Computed values

When a free-standing (110) film of 5 cation layers cut from monoclinic (P21/c) ZrO2 (bare) is calculated with r2SCAN+rVV10 (remark: not checked against measurements), the mean bond length in cation layer 1 (counted from the face with the higher vacuum level) is 2.051 Å, the mean bond length in cation layer 2 (counted from the face with the higher vacuum level) is 2.155 Å, the mean bond length in cation layer 3 (counted from the face with the higher vacuum level) is 2.137 Å, the mean bond length in cation layer 4 (counted from the face with the higher vacuum level) is 2.139 Å and the mean bond length in cation layer 5 (counted from the face with the higher vacuum level) is 2.079 Å. We ran r2SCAN+rVV10 on an unsupported 6-cation-layer HfO2 (010) slab cleaved from the monoclinic P21/c phase (biaxially strained by +3%, no adsorbates) (remark: not checked against measurements) and found that its mean bond length in cation layer 1 (counted from the surface, mean of both faces) is 2.105 Å, its mean bond length in cation layer 2 (counted from the surface, mean of both faces) is 2.151 Å and its mean bond length in cation layer 3 (counted from the surface, mean of both faces) is 2.138 Å.